Calculated properties

LAK with a full core hole on r2SCAN geometries gives an O atom (neighbours Ga at 1.86 Å (which has 4 O), Ga at 1.87 Å (4 O), Ga at 1.90 Å (5 O)) in amorphous GaZnO_x (Ga/Zn = 2/1) (quenched sample no. 6, free of defects, convolved with a 1 eV broadening function, energies calibrated on the observed peak of ZnO) (remark: such values missed their lab check; a learned potential made the glass) an E_onset (O K-edge, σ = 0.25 Mb) of 533.08 eV, an intensity-weighted mean energy of the O K-edge absorption (528–548 eV) of 538.69 eV, an O K-edge XAS peak position (1st of 2 peaks) of 534.5 eV and an E_peak (O K-edge XAS, 2nd of 2 peaks) of 538.0 eV.
LAK with a full core hole on r2SCAN geometries gives an O atom (of a hydroxyl; neighbours Ga at 1.98 Å (which has 5 O), Zn at 2.08 Å (5 O), Zn at 2.25 Å (5 O); H at 0.983 Å; 0.98 Å from the defect) at interstitial H (charge +1; as a hydroxyl; nearest metals Zn at 2.5 Å, Ga at 2.5 Å, Zn at 2.5 Å, Zn at 2.6 Å and Ga at 2.8 Å) in amorphous Ga-Zn oxide (Ga:Zn = 1:1) (1 eV broadening, energy scale calibrated to ZnO's measured peak) (remark: such values missed their lab check; a learned potential made the glass; includes a lasting rearrangement of the glass) an E_onset (O K-edge, σ = 0.25 Mb) of 533.81 eV, an intensity-weighted mean energy of the O K-edge absorption (528–548 eV) of 539.48 eV, an O K-edge XAS peak position (1st of 2 peaks) of 535.5 eV and an E_peak (O K-edge XAS, 2nd of 2 peaks) of 538.6 eV.